{"formula": "gaseous [(CuBr)2]⁻", "case": "doublet, rearranged, anion of: copper monobromide dimer", "xc": "ωB97X-D3(BJ)", "min. Hirshfeld spin on one Br atom": 0.01, "maximum Hirshfeld net spin (α − β) at any one bromine centre": 0.09}
{"formula": "gaseous SbHBr2⁺", "case": "doublet, rearranged, cation of: dibromohydridoantimony", "xc": "ωB97X-D3(BJ)", "min. Hirshfeld spin on one Br atom": 0.03, "maximum Hirshfeld net spin (α − β) at any one bromine centre": 0.12}
{"formula": "gaseous NClBr2⁻", "case": "doublet, anion of: dibromochloroamine", "xc": "ωB97X-D3(BJ)", "min. Hirshfeld spin on one Br atom": 0.05, "maximum Hirshfeld net spin (α − β) at any one bromine centre": 0.29}
{"formula": "gaseous HfClBr3⁺", "case": "doublet, cation of: tribromochlorohafnium", "xc": "ωB97X-D3(BJ)", "min. Hirshfeld spin on one Br atom": 0.00, "maximum Hirshfeld net spin (α − β) at any one bromine centre": 0.50}